Relaxed structures from a DFT study of these cases:
- an O vacancy with added NH near the interface of SiO2 on Si0.5Ge0.5(001) strained to Si
- an O vacancy near the interface of SiO2 on Si0.5Ge0.5(001) strained to Si

They can include metastable forms and reference structures, such as a clean host or a free molecule. Learned potentials proposed many of the starting structures, and made any amorphous part.

A periodic cell (Ge44H7NO68Si89), relaxed in r2SCAN:
209
Lattice="10.8886 0 0 0 10.8886 0 0.5626 0.159 30.5215" pbc="T T T"
O 2.868 8.144 0.132
O 8.38 2.653 0.256
Si 4.408 4.143 0.637
Si 1.696 7.072 0.593
Si 3.941 9.307 0.615
Si 1.316 1.232 0.711
Si 9.137 9.094 0.735
Si 7.282 1.532 0.773
Si 9.449 3.766 0.845
Si 7.501 7.334 0.751
Si 2.799 5.379 1.872
Ge 5.618 8.209 1.937
Si 8.306 5.479 1.992
Ge 0.133 8.215 1.959
Si 2.807 10.857 1.996
Ge 5.716 2.784 2.056
Si 8.273 10.801 2.119
Ge 0.098 2.611 2.186
Ge 4.202 6.746 3.308
Ge 4.208 1.366 3.357
Si 1.529 4.062 3.397
Ge 9.705 6.773 3.425
Si 1.484 9.532 3.426
Si 7.016 4.143 3.477
Si 6.871 9.53 3.483
Ge 9.611 1.24 3.565
Si 2.862 8.149 4.741
Si 2.875 2.735 4.79
Ge 0.156 5.37 4.849
Ge 5.543 5.408 4.836
Si 8.292 8.164 4.795
Si 8.307 2.738 4.858
Ge 0.133 10.778 4.931
Ge 5.515 10.87 4.868
Ge 1.532 1.352 6.227
Ge 6.944 1.366 6.246
Si 4.179 4.049 6.238
Ge 1.553 6.788 6.213
Ge 6.96 6.796 6.227
Si 4.137 9.481 6.218
Si 9.648 4.039 6.259
Si 9.594 9.454 6.274
Si 2.841 5.378 7.637
Si 8.28 5.373 7.625
Ge 11.015 8.133 7.643
Ge 5.552 8.178 7.633
Si 2.818 10.818 7.628
Si 8.261 10.831 7.642
Ge 5.566 2.738 7.664
Ge 11.021 2.704 7.666
Ge 4.159 1.318 9.018
Ge 9.629 6.729 9.037
Ge 4.179 6.757 9.047
Si 1.484 9.493 9.047
Ge 9.597 1.315 9.067
Si 1.516 4.039 9.056
Si 6.965 4.06 9.069
Si 6.92 9.513 9.054
Si 2.858 2.702 10.444
Si 2.819 8.143 10.432
Si 8.268 8.131 10.391
Si 8.271 2.711 10.491
Ge 10.995 5.328 10.463
Ge 5.574 5.379 10.477
Ge 5.519 10.848 10.457
Ge 10.984 10.806 10.471
Ge 1.52 1.317 11.845
Ge 1.51 6.722 11.843
Si 9.56 9.441 11.814
Si 4.134 9.489 11.832
Ge 6.868 1.362 11.896
Si 4.194 4.023 11.868
Si 9.623 4.024 11.913
Ge 6.978 6.779 11.871
Ge 10.902 8.042 13.189
Ge 5.563 8.206 13.211
Si 8.188 10.764 13.181
Ge 11.061 2.7 13.285
Si 2.893 5.369 13.257
Si 8.273 5.368 13.31
Si 2.784 10.77 13.264
Ge 5.485 2.729 13.402
Ge 9.573 1.217 14.499
Si 1.381 9.355 14.547
Ge 4.248 6.805 14.634
Ge 4.05 1.252 14.748
Si 1.588 4.057 14.684
Si 6.877 9.512 14.692
Si 6.938 4.11 14.773
Ge 9.586 6.742 14.769
Si 8.354 2.648 15.948
Si 10.842 10.628 15.854
Si 2.779 8.121 15.955
Ge 11.099 5.379 16.099
Si 8.219 8.203 16.108
Si 2.782 2.65 16.222
Ge 5.75 5.679 16.183
Ge 5.56 10.88 16.168
O 1.06 0.699 16.579
O 4.047 3.227 17.085
Si 10.098 3.551 17.214
Si 7.245 1.211 17.398
Si 1.79 6.581 17.413
Si 3.961 9.55 17.356
Si 9.335 9.762 17.395
Si 0.943 2.002 17.558
Si 4.364 4.679 17.726
Ge 6.951 7.127 17.818
O 8.322 10.96 17.921
H 3.052 10.491 18.074
N 2.97 5.567 18.19
H 9.735 3.89 18.603
O 6.74 2.126 18.659
O 1.077 7.366 18.655
O 9.902 9.039 18.761
Si 5.345 8.54 18.898
O 0.593 1.335 19.017
O 5.237 4.367 19.059
H 2.862 5.622 19.201
Si 6.489 3.461 19.536
O 9.662 6.464 19.507
Si 10.635 7.768 19.46
O 7.798 4.424 19.58
Si 8.104 6.025 19.712
O 5.899 9.881 19.698
O 4.785 7.545 20.09
Si 11.101 1.312 20.584
O 9.499 1.262 20.933
O 11.108 8.216 20.94
O 6.092 2.984 21.012
O 0.834 2.667 21.178
Si 5.732 10.432 21.216
O 0.84 10.836 21.22
O 7.808 6.379 21.285
O 4.712 0.784 21.395
O 3.437 3.051 21.482
Si 4.661 7.703 21.701
O 7.177 10.952 21.681
Si 4.846 2.344 21.811
O 1.749 5.032 21.861
Si 11.044 9.524 21.89
Si 8.704 0.364 22.045
Si 1.955 3.412 22.052
O 3.126 7.361 22.081
O 5.124 9.207 22.099
O 9.477 9.838 22.162
O 5.579 6.659 22.512
Si 7.09 6.136 22.722
Si 2.409 6.133 22.852
O 7.078 4.577 23.189
O 0.88 9.214 23.294
O 5.256 2.572 23.363
O 8.722 1.101 23.48
O 1.71 2.888 23.555
O 3.526 5.292 23.662
O 1.356 6.715 23.92
O 7.771 7.013 23.899
Si 6.276 3.55 24.167
H 2.158 3.29 24.306
Si 0.727 8.104 24.457
O 10.078 7.816 24.779
Si 8.142 1.246 24.976
O 7.259 2.604 25.03
O 5.421 4.449 25.208
Si 3.978 5.162 25.197
Si 8.651 7.261 25.232
O 7.262 10.817 25.385
O 2.824 4.216 25.842
O 1.454 8.624 25.785
O 4.057 6.62 25.868
O 9.402 1.437 25.971
O 8.793 5.846 26.026
O 8.014 8.396 26.204
O 5.493 8.854 26.202
Si 6.936 9.589 26.408
H 2.842 10.654 26.384
O 0.812 2.687 26.643
Si 4.596 7.709 26.94
Si 2.19 9.469 26.951
Si 10.206 2.236 27.117
Si 2.078 3.566 27.121
O 9.404 3.611 27.46
Si 9.008 5.19 27.492
O 3.319 8.469 27.588
O 3.148 2.613 27.862
O 5.291 4.184 27.93
O 6.954 10.218 27.906
O 5.462 6.87 28.035
O 1.649 4.774 28.091
O 1.105 9.948 28.055
O 10.209 6.029 28.218
O 5.417 1.474 28.256
O 7.629 5.34 28.316
O 10.376 1.188 28.351
Si 4.599 2.838 28.533
Si 6.05 5.466 28.602
Si 6.183 0.244 28.995
Si 0.608 5.522 29.069
Si 11.031 10.768 29.066
O 9.916 9.755 29.682
O 1.427 6.718 29.785
H 7.762 7.264 29.842
O 5.121 10.207 29.804
O 7.262 0.913 29.984
O 4.454 3.132 30.119
O 10.939 4.452 30.133
O 5.782 5.388 30.208
H 2.457 2.305 30.25
O 0.963 0.337 30.376

A periodic cell (Ge44H7NO68Si89, charge -2), relaxed in r2SCAN:
209
Lattice="10.8886 0 0 0 10.8886 0 0.5626 0.159 30.5215" pbc="T T T"
O 2.858 8.157 0.112
O 8.378 2.661 0.242
Si 1.689 7.09 0.606
Si 3.923 9.314 0.642
Si 1.322 1.246 0.733
Si 4.389 4.139 0.659
Si 7.281 1.546 0.782
Si 7.493 7.355 0.782
Si 9.122 9.102 0.76
Si 9.435 3.774 0.865
Si 2.785 5.389 1.873
Si 8.301 5.486 1.999
Ge 0.127 8.236 1.968
Ge 5.608 8.232 1.953
Si 2.804 10.868 2.012
Ge 5.718 2.799 2.066
Si 8.267 10.811 2.124
Ge 0.092 2.622 2.193
Ge 4.191 6.761 3.317
Ge 4.208 1.382 3.372
Si 1.529 4.072 3.4
Ge 9.701 6.788 3.433
Si 1.486 9.545 3.438
Si 7.026 4.157 3.484
Si 6.874 9.546 3.492
Ge 9.598 1.256 3.579
Si 2.865 8.171 4.744
Si 2.879 2.764 4.79
Ge 5.554 5.422 4.836
Si 8.296 8.192 4.787
Si 8.309 2.768 4.863
Ge 0.162 5.379 4.853
Ge 0.139 10.794 4.936
Ge 5.525 10.881 4.878
Ge 1.551 1.372 6.23
Si 4.187 4.071 6.239
Ge 1.568 6.801 6.216
Ge 6.982 6.816 6.228
Si 4.143 9.492 6.225
Ge 6.963 1.383 6.254
Si 9.657 4.051 6.269
Si 9.599 9.468 6.274
Si 2.862 5.401 7.633
Si 8.291 5.387 7.613
Ge 0.142 8.161 7.634
Ge 5.571 8.204 7.629
Si 2.832 10.83 7.625
Si 8.278 10.843 7.634
Ge 0.155 2.735 7.664
Ge 5.577 2.766 7.653
Ge 4.173 1.341 9.014
Ge 9.635 6.755 9.026
Si 1.509 9.511 9.045
Si 6.949 9.532 9.049
Ge 9.62 1.334 9.059
Si 1.553 4.067 9.05
Si 6.987 4.078 9.054
Ge 4.191 6.794 9.056
Si 2.886 2.737 10.439
Ge 11.034 5.365 10.441
Si 2.85 8.2 10.444
Si 8.294 8.162 10.386
Ge 5.55 10.864 10.437
Si 8.301 2.744 10.463
Ge 5.601 5.397 10.46
Ge 11.017 10.82 10.469
Ge 1.564 1.339 11.839
Ge 1.548 6.755 11.837
Si 9.591 9.459 11.815
Si 4.161 9.554 11.847
Ge 6.921 1.378 11.866
Si 9.664 4.048 11.87
Si 4.223 4.051 11.86
Ge 7.007 6.797 11.858
Ge 11.075 2.719 13.248
Si 2.912 5.385 13.239
Ge 10.962 8.101 13.195
Ge 5.58 8.23 13.194
Si 8.219 10.777 13.17
Si 8.344 5.395 13.261
Si 2.863 10.873 13.304
Ge 5.568 2.778 13.362
Ge 9.609 1.227 14.491
Si 1.462 9.432 14.534
Si 1.599 4.063 14.647
Ge 4.258 6.826 14.625
Si 7.038 4.131 14.722
Ge 9.637 6.759 14.746
Si 6.909 9.522 14.673
Ge 4.163 1.388 14.815
Si 10.926 10.681 15.843
Si 8.383 2.645 15.949
Si 2.787 8.156 15.948
Ge 11.136 5.378 16.078
Ge 5.825 5.671 16.099
Si 8.258 8.21 16.071
Si 3.029 2.995 16.212
Ge 5.613 10.88 16.172
O 1.072 0.83 16.586
Si 10.096 3.588 17.225
Si 3.974 9.578 17.345
Si 7.326 1.151 17.403
Si 4.262 4.576 17.367
Si 1.814 6.59 17.392
Si 9.425 9.727 17.352
Si 0.813 1.973 17.697
O 2.314 2.603 17.7
Ge 6.942 7.143 17.766
O 8.415 10.913 17.909
N 3.095 5.648 18.066
H 3.078 10.515 18.083
O 5.069 3.927 18.641
H 9.68 3.97 18.589
O 6.863 1.97 18.75
O 1.091 7.264 18.704
O 9.946 8.969 18.727
Si 5.341 8.524 18.868
H 3.312 5.921 19.02
O 0.351 1.2 19.052
Si 6.374 3.369 19.39
Si 10.62 7.682 19.445
O 7.591 4.447 19.463
O 9.607 6.405 19.493
Si 8.021 6.016 19.652
O 5.938 9.814 19.736
O 4.747 7.512 20.054
Si 10.943 1.232 20.626
O 5.893 3.08 20.899
O 11.042 8.134 20.949
O 9.352 1.18 20.997
O 0.692 2.596 21.189
Si 5.653 10.395 21.219
O 4.657 0.776 21.297
O 7.751 6.327 21.252
O 0.715 10.775 21.266
O 3.29 2.976 21.509
Si 4.744 2.333 21.739
Si 4.578 7.668 21.66
O 7.051 10.891 21.836
O 1.616 4.965 21.901
Si 10.942 9.436 21.896
O 3.05 7.27 22.019
Si 8.605 0.259 22.112
Si 1.812 3.344 22.066
O 4.952 9.194 22.071
O 9.364 9.719 22.163
O 5.527 6.665 22.491
Si 7.03 6.107 22.686
Si 2.338 6.071 22.837
O 7.003 4.547 23.151
O 5.22 2.521 23.281
O 0.797 9.156 23.297
O 8.734 0.983 23.545
O 1.563 2.83 23.575
O 3.479 5.244 23.632
O 1.333 6.679 23.939
O 7.714 6.961 23.885
Si 6.215 3.498 24.113
H 2.009 3.248 24.32
Si 0.669 8.054 24.468
O 10.022 7.746 24.771
Si 8.105 1.211 25.008
O 7.214 2.563 24.969
O 5.349 4.364 25.172
Si 3.93 5.121 25.171
Si 8.586 7.215 25.225
O 7.209 10.8 25.426
O 2.756 4.211 25.828
O 4.054 6.583 25.831
O 1.375 8.597 25.796
O 9.347 1.444 26.013
O 8.732 5.811 26.032
O 7.961 8.365 26.187
O 5.447 8.836 26.212
Si 6.891 9.561 26.438
H 2.825 10.59 26.351
O 0.78 2.684 26.668
Si 4.559 7.668 26.928
Si 2.148 9.433 26.948
Si 2.052 3.565 27.139
Si 10.175 2.233 27.153
O 9.374 3.609 27.484
Si 8.989 5.189 27.513
O 3.264 8.406 27.562
O 3.148 2.62 27.846
O 5.304 4.167 27.921
O 6.925 10.184 27.933
O 5.435 6.843 28.017
O 1.639 4.777 28.105
O 1.092 9.956 28.05
O 5.403 1.458 28.245
O 10.21 6.033 28.188
O 7.619 5.353 28.343
O 10.358 1.179 28.367
Si 4.598 2.829 28.536
Si 6.034 5.455 28.618
Si 6.169 0.241 29.019
Si 0.594 5.537 29.083
Si 11.029 10.766 29.091
O 9.921 9.751 29.692
O 1.413 6.735 29.785
O 5.099 10.219 29.821
H 7.741 7.281 29.873
O 7.254 0.937 29.976
O 4.457 3.129 30.114
O 10.903 4.47 30.128
O 5.749 5.389 30.21
H 2.454 2.317 30.263
O 0.981 0.352 30.37

A periodic cell (Ge44H7NO68Si89), relaxed in r2SCAN:
209
Lattice="10.8886 0 0 0 10.8886 0 0.5626 0.159 30.5215" pbc="T T T"
O 2.871 8.155 0.148
O 8.386 2.664 0.262
Si 4.399 4.144 0.639
Si 1.699 7.08 0.597
Si 3.943 9.317 0.634
Si 1.32 1.237 0.714
Si 7.289 1.539 0.77
Si 9.453 3.78 0.848
Si 7.504 7.346 0.766
Si 9.142 9.1 0.752
Si 2.805 5.392 1.88
Si 8.316 5.493 2.001
Ge 0.142 8.227 1.969
Ge 5.626 8.227 1.952
Si 2.816 10.876 2.008
Ge 5.724 2.795 2.053
Si 8.284 10.818 2.125
Ge 0.113 2.632 2.185
Ge 4.211 6.763 3.316
Ge 4.222 1.385 3.365
Si 1.539 4.081 3.407
Ge 9.716 6.789 3.434
Si 1.494 9.551 3.434
Si 7.025 4.157 3.477
Si 6.884 9.551 3.494
Ge 9.626 1.262 3.567
Si 2.88 8.175 4.748
Si 2.895 2.762 4.797
Ge 5.563 5.431 4.838
Si 8.311 8.189 4.803
Si 8.326 2.764 4.862
Ge 0.175 5.396 4.86
Ge 0.151 10.806 4.936
Ge 5.535 10.896 4.879
Ge 1.555 1.379 6.233
Si 4.202 4.082 6.243
Ge 1.572 6.819 6.221
Ge 6.979 6.821 6.231
Si 4.158 9.508 6.228
Ge 6.966 1.395 6.254
Si 9.668 4.066 6.266
Si 9.618 9.483 6.28
Si 2.875 5.423 7.642
Si 8.306 5.409 7.631
Ge 5.58 8.21 7.64
Si 2.843 10.851 7.64
Si 8.294 10.866 7.647
Ge 0.166 2.742 7.671
Ge 5.591 2.772 7.668
Ge 0.155 8.172 7.653
Ge 4.184 1.358 9.025
Ge 9.656 6.769 9.043
Ge 9.641 1.346 9.069
Si 1.555 4.085 9.054
Si 6.991 4.095 9.071
Ge 4.205 6.805 9.066
Si 1.515 9.528 9.066
Si 6.953 9.549 9.054
Si 8.303 8.177 10.4
Si 2.888 2.75 10.451
Si 8.319 2.753 10.478
Ge 5.604 5.418 10.479
Ge 11.048 5.387 10.459
Si 2.859 8.201 10.466
Ge 11.027 10.849 10.493
Ge 5.555 10.885 10.452
Si 9.599 9.482 11.832
Ge 1.563 1.371 11.867
Ge 6.923 1.398 11.871
Si 4.218 4.074 11.875
Si 9.682 4.066 11.885
Ge 1.55 6.771 11.869
Ge 7.003 6.826 11.867
Si 4.176 9.567 11.865
Ge 10.962 8.115 13.222
Ge 5.583 8.239 13.218
Si 8.21 10.802 13.19
Ge 11.101 2.765 13.295
Si 2.923 5.408 13.289
Si 8.353 5.424 13.261
Si 2.867 10.891 13.317
Ge 5.555 2.769 13.362
Ge 9.641 1.244 14.499
Si 1.468 9.45 14.553
Si 1.63 4.075 14.726
Si 6.982 4.202 14.698
Ge 4.275 6.852 14.658
Si 6.914 9.529 14.695
Ge 4.165 1.391 14.829
Ge 9.619 6.781 14.76
Si 8.159 2.525 15.826
Si 10.931 10.696 15.875
Si 2.78 8.158 15.971
Ge 0.307 5.496 16.088
Si 8.26 8.22 16.105
Ge 5.798 5.689 16.154
Ge 5.564 10.84 16.189
Si 3.116 3.003 16.276
O 1.057 0.901 16.546
H 8.969 3.311 17.009
Si 7.242 1.102 17.445
Si 3.941 9.561 17.387
Si 9.433 9.74 17.389
Si 10.428 3.79 17.488
Si 4.241 4.637 17.476
Si 1.901 6.613 17.495
Si 0.926 1.939 17.768
O 2.442 2.502 17.752
Ge 6.939 7.166 17.792
O 8.412 10.938 17.877
N 3.088 5.648 18.06
H 3.045 10.535 18.072
O 5.143 3.925 18.644
O 1.066 7.364 18.684
O 6.911 1.981 18.768
O 9.919 9.025 18.78
H 10.004 4.12 18.861
Si 5.337 8.537 18.91
O 0.383 1.124 19.052
Si 6.433 3.392 19.412
O 7.679 4.449 19.41
O 9.611 6.46 19.506
Si 10.625 7.737 19.483
Si 8.04 6.03 19.668
O 5.933 9.866 19.712
O 4.824 7.532 20.103
Si 11.004 1.236 20.646
O 5.982 3.115 20.927
O 9.416 1.215 21.014
O 11.055 8.172 20.982
O 0.784 2.624 21.098
Si 5.682 10.437 21.214
O 4.702 0.829 21.286
O 7.735 6.31 21.251
O 0.773 10.797 21.312
O 3.362 3.045 21.489
Si 4.8 2.381 21.745
Si 4.614 7.705 21.7
O 7.102 10.921 21.789
O 1.643 5.002 21.889
Si 10.979 9.466 21.946
Si 1.869 3.384 22.022
Si 8.64 0.302 22.123
O 3.083 7.321 22.053
O 4.991 9.243 22.076
O 9.406 9.769 22.206
O 5.56 6.718 22.555
Si 7.051 6.127 22.714
Si 2.367 6.099 22.834
O 7.026 4.574 23.192
O 5.256 2.546 23.294
O 0.829 9.173 23.341
O 8.723 1.041 23.549
O 1.59 2.826 23.512
O 3.504 5.261 23.628
O 1.36 6.687 23.947
O 7.789 6.984 23.875
Si 6.234 3.521 24.146
H 2.017 3.233 24.273
Si 0.713 8.058 24.5
O 10.073 7.755 24.839
Si 8.104 1.229 25.021
O 7.219 2.584 25.02
O 5.357 4.385 25.198
Si 3.934 5.134 25.169
Si 8.624 7.225 25.238
O 7.216 10.806 25.422
O 2.761 4.209 25.814
O 1.436 8.594 25.823
O 4.04 6.585 25.859
O 9.348 1.433 26.035
O 8.737 5.814 26.043
O 7.978 8.37 26.195
O 5.46 8.834 26.206
Si 6.903 9.561 26.423
H 2.851 10.615 26.4
O 0.791 2.673 26.664
Si 4.575 7.673 26.934
Si 2.187 9.441 26.975
Si 2.062 3.561 27.117
Si 10.187 2.229 27.155
O 9.398 3.609 27.503
Si 9 5.186 27.514
O 3.306 8.424 27.606
O 3.156 2.622 27.843
O 5.319 4.168 27.935
O 6.933 10.182 27.927
O 5.461 6.849 28.023
O 1.651 4.769 28.098
O 1.118 9.946 28.085
O 10.217 6.036 28.203
O 5.414 1.465 28.265
O 10.38 1.184 28.386
O 7.64 5.346 28.367
Si 4.601 2.835 28.531
Si 6.054 5.458 28.612
Si 6.183 0.238 29.005
Si 0.611 5.532 29.065
Si 11.037 10.76 29.091
O 9.919 9.745 29.695
O 1.432 6.725 29.787
O 5.118 10.219 29.828
H 7.763 7.28 29.857
O 7.272 0.914 29.982
O 4.442 3.137 30.117
O 10.933 4.472 30.134
H 2.446 2.286 30.224
O 5.766 5.396 30.215
O 0.956 0.324 30.413

A periodic cell (Ge44H7NO68Si89), relaxed in HSE06:
209
Lattice="10.8886 0 0 0 10.8886 0 0.5626 0.159 30.5215" pbc="T T T"
O 2.873 8.146 0.154
O 8.377 2.664 0.274
Si 4.403 4.15 0.636
Si 1.701 7.073 0.601
Si 3.941 9.308 0.642
Si 1.325 1.218 0.713
Si 7.284 1.536 0.774
Si 7.513 7.341 0.779
Si 9.148 9.099 0.756
Si 9.447 3.775 0.856
Si 2.812 5.393 1.882
Si 8.315 5.486 2.014
Ge 0.143 8.221 1.972
Ge 5.629 8.219 1.954
Si 2.807 10.856 2.016
Ge 5.717 2.79 2.054
Si 8.281 10.813 2.123
Ge 0.117 2.622 2.178
Ge 4.212 6.759 3.319
Ge 4.214 1.378 3.363
Si 1.543 4.075 3.398
Ge 9.716 6.785 3.438
Si 1.491 9.538 3.443
Si 7.02 4.151 3.479
Si 6.885 9.546 3.491
Ge 9.625 1.257 3.562
Si 2.891 2.758 4.793
Ge 5.559 5.426 4.839
Si 2.88 8.167 4.751
Si 8.309 8.187 4.798
Si 8.324 2.758 4.856
Ge 0.178 5.387 4.854
Ge 0.146 10.799 4.935
Ge 5.533 10.892 4.872
Ge 1.552 1.375 6.227
Ge 6.966 1.388 6.248
Si 4.196 4.077 6.241
Ge 1.574 6.808 6.219
Ge 6.979 6.817 6.226
Si 4.156 9.505 6.221
Si 9.666 4.06 6.257
Si 9.611 9.477 6.277
Si 2.875 5.416 7.643
Si 8.305 5.399 7.618
Ge 0.151 8.162 7.641
Ge 5.579 8.208 7.632
Si 2.842 10.846 7.628
Si 8.291 10.859 7.643
Ge 0.161 2.737 7.664
Ge 5.588 2.766 7.657
Ge 4.184 1.35 9.014
Si 1.553 4.076 9.049
Ge 9.651 6.759 9.031
Si 1.512 9.523 9.045
Si 6.951 9.543 9.049
Ge 9.635 1.344 9.063
Si 6.989 4.09 9.057
Ge 4.206 6.805 9.06
Si 2.89 2.743 10.438
Ge 11.04 5.377 10.448
Si 2.854 8.207 10.449
Si 8.299 8.166 10.387
Ge 5.556 10.884 10.446
Si 8.307 2.75 10.468
Ge 5.608 5.415 10.467
Ge 11.026 10.838 10.472
Ge 1.564 1.358 11.844
Ge 1.542 6.776 11.843
Si 9.594 9.476 11.808
Ge 6.917 1.397 11.873
Si 4.225 4.066 11.857
Si 9.668 4.061 11.872
Ge 7.007 6.815 11.864
Si 4.168 9.569 11.854
Si 2.917 5.407 13.243
Ge 10.957 8.117 13.201
Ge 5.578 8.237 13.199
Si 8.22 10.792 13.168
Ge 11.069 2.722 13.255
Si 8.351 5.414 13.266
Si 2.868 10.894 13.311
Ge 5.563 2.791 13.364
Ge 9.609 1.237 14.493
Si 1.464 9.45 14.535
Si 1.595 4.074 14.637
Ge 4.265 6.836 14.628
Si 7.033 4.146 14.714
Ge 9.638 6.776 14.749
Si 6.907 9.534 14.666
Ge 4.169 1.399 14.819
Si 8.377 2.657 15.94
Si 2.789 8.164 15.948
Si 10.932 10.702 15.851
Ge 11.136 5.385 16.068
Ge 5.829 5.685 16.104
Si 8.245 8.216 16.072
Si 3.016 3.003 16.21
Ge 5.61 10.883 16.172
O 1.067 0.849 16.593
Si 10.088 3.602 17.213
Si 3.974 9.584 17.349
Si 9.421 9.735 17.343
Si 7.321 1.166 17.397
Si 4.258 4.58 17.363
Si 1.811 6.597 17.388
Si 0.803 1.991 17.706
O 2.298 2.63 17.686
Ge 6.936 7.158 17.777
O 8.414 10.927 17.867
N 3.097 5.661 18.045
H 3.065 10.536 18.045
O 5.072 3.926 18.615
H 9.653 4.009 18.56
O 6.861 1.989 18.727
O 1.076 7.269 18.679
O 9.945 8.967 18.693
Si 5.331 8.54 18.888
H 3.296 5.911 19.009
O 11.217 1.235 19.053
Si 6.369 3.378 19.387
O 7.582 4.46 19.436
Si 10.616 7.693 19.438
O 9.601 6.42 19.479
Si 8.026 6.016 19.662
O 5.926 9.832 19.729
O 4.746 7.523 20.056
Si 10.94 1.255 20.637
O 5.88 3.09 20.883
O 11.047 8.162 20.922
O 9.354 1.202 21.011
O 0.697 2.617 21.182
O 7.753 6.318 21.247
Si 5.652 10.409 21.221
O 0.717 10.793 21.25
O 4.661 0.789 21.289
O 3.288 2.985 21.509
Si 4.738 2.342 21.736
Si 4.584 7.68 21.668
O 7.058 10.895 21.819
O 1.622 4.974 21.915
Si 10.945 9.456 21.882
O 3.061 7.271 22.017
Si 8.606 0.265 22.113
Si 1.814 3.354 22.071
O 4.951 9.208 22.062
O 9.368 9.73 22.137
O 5.55 6.693 22.489
Si 7.041 6.114 22.691
Si 2.344 6.082 22.845
O 6.994 4.558 23.154
O 5.227 2.528 23.269
O 0.794 9.169 23.279
O 8.73 0.963 23.554
O 1.563 2.825 23.571
O 3.485 5.261 23.64
O 1.344 6.704 23.938
O 7.75 6.958 23.876
Si 6.213 3.5 24.11
H 1.999 3.242 24.319
Si 0.68 8.079 24.46
O 10.041 7.768 24.789
Si 8.099 1.212 25.009
O 7.215 2.564 24.957
O 5.342 4.349 25.176
Si 3.931 5.117 25.173
Si 8.606 7.227 25.221
O 7.2 10.81 25.443
O 2.753 4.209 25.826
O 1.396 8.639 25.774
O 4.064 6.567 25.851
O 9.337 1.45 26.019
O 8.754 5.828 26.037
O 7.961 8.372 26.176
O 5.449 8.83 26.222
Si 6.889 9.559 26.433
H 2.845 10.617 26.388
O 0.785 2.672 26.676
Si 4.56 7.664 26.932
Si 2.162 9.445 26.944
Si 10.175 2.232 27.147
Si 2.055 3.558 27.128
O 9.39 3.615 27.491
Si 9 5.193 27.506
O 3.265 8.405 27.561
O 3.156 2.626 27.847
O 5.327 4.162 27.934
O 6.917 10.176 27.936
O 5.431 6.843 28.033
O 1.64 4.761 28.108
O 1.096 9.945 28.056
O 10.215 6.031 28.206
O 5.405 1.464 28.281
O 7.632 5.365 28.341
O 10.359 1.174 28.367
Si 4.6 2.838 28.535
Si 6.049 5.459 28.608
Si 6.174 0.236 29.016
Si 0.604 5.527 29.073
Si 11.029 10.758 29.075
O 9.924 9.743 29.7
O 1.432 6.709 29.798
O 5.114 10.221 29.843
H 7.78 7.261 29.872
O 7.264 0.912 29.988
O 4.433 3.155 30.113
O 10.916 4.476 30.141
H 2.495 2.262 30.247
O 5.778 5.39 30.21
O 0.964 0.332 30.379
